CHGNet 0.3.0 (machine-learned potential) gives LuScSi (I4/mmm) (-1% biaxial strain in the (001) plane) an atomic volume of 21.7 Å3/atom.
r²SCAN gives A15 V3Ir (-2.4% biaxial strain in the (110) plane) a mass density of 10.91 g/cc, a nearest-neighbor distance averaged over all atoms of 2.418 Å, a shortest V–X distance (X in the first shell) of 2.324 Å, a maximum first-shell bond length around vanadium of 2.949 Å and a (110) out-of-plane strain of 2.065 %.
GGA-PBEsol predicts that HfSn2SiO8 (Pmmn, No. 59) has a calculated direct band gap of 1.878 eV.
GGA-PBEsol predicts that SrN6 (P21/m, No. 11) has a K0 of 45 GPa. When SrN6 (Fddd) is measured, the bulk modulus is 26 GPa.
GGA-PBEsol predicts that HfTiPt3Ni3 (Fmmm, No. 69) (at 3 GPa) has a density of states within about 0.4 eV of the Fermi energy of 0.499 states/eV per atom.
r²SCAN predicts that MnFePtNi5 (Amm2, No. 38) has an E_form of -0.24 eV per atom.
r²SCAN gives In3Se (I4/mmm, No. 139) an E_form of -0.13 eV per atom.
HSE12 predicts that IrCo6Pt5 (Cmmm, No. 65) has a density of states within about 0.4 eV of the Fermi energy of 0.318 states/eV per atom, a spin polarization P close to the Fermi level of -31.35 % and a maximum local spin moment of 2.554 μ_B.
GGA-PBEsol gives Ba2HfO4 (I4/mmm) an elastic stiffness coefficient c33 of 207.4 GPa, an elastic stiffness coefficient c44 of 45.61 GPa, a Poisson's ratio from the Hill-averaged bulk and shear moduli of 0.282, a speed of sound (longitudinal, polycrystalline) of 5.239 km/s, a polycrystalline transverse sound velocity of 2.885 km/s and a Debye temperature from elastic constants of 377.7 K.
BLYP gives MoTlOF2 (Imma, No. 74) (C2/m order) (remark: doubtful: it includes the strain energy of another functional's geometry) an E_form of -1.83 eV per atom.
r²SCAN gives LaYTa2O8 (C2, No. 5) (+1% biaxial strain in the (001) plane) an orientationally averaged effective hole mass (harmonic average) of 1.911 m_0, an energy difference ΔE with respect to the unstrained lattice of 1.415 meV/atom and a mean in-plane normal stress in the tension-positive convention of 1.945 GPa.
EAM (force field) gives Fe12NiPd3 (Pm-3m, No. 221) an atomic volume of 12.2 Å3/atom.
r2SCAN+D4 gives C12H10CuN12 (P-1) (+1.5% biaxial strain in the (001) plane, other dimensions held) a magnetic moment of 0.03 μB per atom.
PET-OMat-S (machine-learned potential) gives Mg2Cu2Si3 (C2/m, No. 12) a G_Hill of 19.68 GPa, a Young's modulus (Voigt–Reuss–Hill average) of 54.64 GPa, a Poisson's ratio from the Hill-averaged bulk and shear moduli of 0.388, a speed of sound (longitudinal, polycrystalline) of 5.196 km/s, a polycrystalline transverse sound velocity of 2.222 km/s and a Debye temperature from elastic constants of 300.1 K.
GGA-PBEsol predicts that TaV2Si6 (C222, No. 21) (-1.5% biaxial strain in the (001) plane) has an atomic volume of 12.8 Å3/atom.
PBEsol+DMFT gives Ca2FePtO6 (R-3) a highest long-lived on-site d-electron moment in the paramagnetic (PM) phase of 3.787 μ_B and a max. instantaneous d moment of 3.944 μ_B.
SevenNet-0 (machine-learned potential) gives Li2CaPH (Cmcm, No. 63) an atomic volume of 15.5 Å3/atom.
GGA-PBEsol predicts that WCo3 (Pm-3n) (spins alternating (111) planes) has a density of states within about 0.2 eV of the Fermi energy of 1.175 states/eV per atom and a maximum local spin moment of 0.001 μ_B.
optB88-vdW predicts that Co2PtSiO4 (Fmm2, No. 42) has a magnetic moment of 0.75 μB per atom.
GGA-PBEsol gives Nb6Fe7 (R-3m) a density of states within about 0.4 eV of the Fermi energy of 1.195 states/eV per atom, a spin polarization P close to the Fermi level of -7.10 % and a maximum local spin moment of 1.257 μ_B.
SevenNet-l3i5 (machine-learned potential) gives ZrHfCrC (P-6m2, No. 187) an E_form of -0.17 eV per atom.
HSE06+D3 gives HfZrTiSe6 (Cm, No. 8) (+1% uniaxial strain along [100]) a lattice parameter along the a axis of 19.32 Å, a cell length b of 3.686 Å, a lattice parameter c of 6.238 Å, a mass density of 5.919 g/cc, a nearest-neighbor distance averaged over all atoms of 2.608 Å and a shortest Zr–X distance (X in the first shell) of 2.666 Å.
GGA-PBEsol predicts that YAuO2 (P63/mmc, No. 194) has a lowest q = 0 optical phonon frequency ν_opt (minus sign if imaginary) of 23.71 1/cm, a mean high-frequency relative permittivity of 5.696, a directionally averaged long-wavelength refractive index of 2.387 and a signed birefringence (nε − nω) of -0.137.
r²SCAN gives VCo5Ga6 (Immm, No. 71) (+1% biaxial strain in the (010) plane) a magnetic moment of 0.38 μB per atom.